Calculations on an oxygen–oxygen defect pair (O(C)–O(i)) in 4H-silicon carbide (4H, q = +2, C site (4 × Si at 1.88–1.90 Å)) with DFT-r2SCAN (remark: such values missed their lab check) yield an initial-state C 1s core-level shift ΔE_B with respect to the perfect crystal for the atom at 2.6 Å from the defect centre of 2.00 eV, an initial-state C 1s BE shift vs. the perfect crystal (avg. of 2 atoms, 2.7 Å from defect center) of 0.94 eV, an initial-state C 1s BE shift vs. the perfect crystal (avg. of 2 atoms, 3.0 Å from defect center) of 0.89 eV, an initial-state C 1s BE shift vs. the perfect crystal (avg. of 2 atoms, 3.1 Å from defect center) of 1.04 eV, a carbon 1s initial-state chemical shift in binding energy, referenced to the perfect lattice and averaged over the 2 atoms in the lower-valued of 2 distinct sets lying 3.5 Å from the centre of the defect of 0.70 eV and an initial-state C 1s core-level shift (CLS, binding-energy scale) from pristine bulk for one atom in the shell 3.5 Å from the defect center, higher in value of the shell's 2 site classes of 1.25 eV.